Computed values

We ran r²SCAN+rVV10 on hexagonal Co<sub>2</sub>SbTe<sub>2</sub> (#194) and found that its area-normalized exfoliation energy is 35.0 meV/Å^2, its exfoliation energy per atom is 87 meV per atom, its monolayer density of states at the Fermi level is 0.49 per eV per atom, its single-layer work function Φ is 5.01 eV and its layer thickness between outermost atomic planes is 5.34 Å. When monoclinic diarsenic triselenide (#11) is calculated with r²SCAN+rVV10, the area-normalized exfoliation energy is 19.2 meV/Å^2, the exfoliation energy per atom is 48 meV per atom, the monolayer E<sub>vac</sub> − E<sub>VBM</sub> is 5.52 eV and the monolayer electron affinity is 4.50 eV. When Sr2TeAt2 (P-3m1) is calculated with r²SCAN+rVV10, the area-normalized exfoliation energy is 11.1 meV/Å^2, the exfoliation energy per atom is 44 meV per atom and the E<sub>exf</sub> (lower-energy stacking) is 11.3 meV/Å^2. We ran r²SCAN+rVV10 on UZr2S6 (P-31m) and found that its area-normalized exfoliation energy is 16.8 meV/Å^2, its exfoliation energy per atom is 70 meV per atom and its monolayer E<sub>vac</sub> − E<sub>VBM</sub> is 5.46 eV. We ran r²SCAN+rVV10 on tetragonal MnCaC (#129) and found that its area-normalized exfoliation energy is 93.4 meV/Å^2, its exfoliation energy per atom is 181 meV per atom, its monolayer density of states at the Fermi level is 0.36 per eV per atom, its single-layer work function Φ is 3.45 eV and its single-layer total magnetization is 1.34 μB per formula unit. When GaSnS3 (P21) is calculated with r²SCAN+rVV10, the area-normalized exfoliation energy is 16.2 meV/Å^2, the exfoliation energy per atom is 38 meV per atom, the monolayer density of states at the Fermi level is 0.19 per eV per atom, the single-layer work function Φ is 5.39 eV and the layer thickness between outermost atomic planes is 7.19 Å. When rhombohedral IrCa<sub>2</sub>Si (#160) is calculated with r²SCAN+rVV10, the area-normalized exfoliation energy is 50.0 meV/Å^2, the exfoliation energy per atom is 180 meV per atom, the monolayer density of states at the Fermi level is 0.66 per eV per atom, the single-layer work function Φ is 2.85 eV and the layer thickness between outermost atomic planes is 3.67 Å. We ran r²SCAN+rVV10 on monoclinic V<sub>2</sub>CaO<sub>2</sub>F<sub>8</sub> (#12) and found that its area-normalized exfoliation energy is 11.9 meV/Å^2, its exfoliation energy per atom is 24 meV per atom, its monolayer E<sub>vac</sub> − E<sub>VBM</sub> is 10.18 eV, its monolayer electron affinity is 6.37 eV and its layer thickness between outermost atomic planes is 6.24 Å. We ran r²SCAN+rVV10 on Ta5S8 (C2/m) and found that its area-normalized exfoliation energy is 27.0 meV/Å^2, its exfoliation energy per atom is 39 meV per atom, its monolayer density of states at the Fermi level is 0.21 per eV per atom, its single-layer work function Φ is 5.96 eV and its layer thickness between outermost atomic planes is 9.55 Å. When monoclinic Al(HPO<sub>4</sub>)(H<sub>2</sub>PO<sub>4</sub>)·H<sub>2</sub>O (#14) is calculated with r²SCAN+rVV10, the area-normalized exfoliation energy is 41.6 meV/Å^2, the exfoliation energy per atom is 52 meV per atom, the exfoliation energy without layer relaxation is 62.5 meV/Å^2, the monolayer E<sub>vac</sub> − E<sub>VBM</sub> is 7.18 eV and the monolayer electron affinity is 0.97 eV. When rhombohedral RuAg<sub>2</sub>Br<sub>6</sub> (#148) is calculated with r²SCAN+rVV10, the area-normalized exfoliation energy is 16.2 meV/Å^2, the exfoliation energy per atom is 73 meV per atom, the single-layer work function Φ is 6.20 eV and the single-layer total magnetization is 2 μB per formula unit. We ran r²SCAN+rVV10 on rhombohedral ordered Cd<sub>0.75</sub>Zn<sub>0.25</sub>Cl<sub>2</sub> (#166) and found that its area-normalized exfoliation energy is 12.2 meV/Å^2, its exfoliation energy per atom is 50 meV per atom, its monolayer E<sub>vac</sub> − E<sub>VBM</sub> is 8.28 eV, its monolayer electron affinity is 3.53 eV and its layer thickness between outermost atomic planes is 2.94 Å.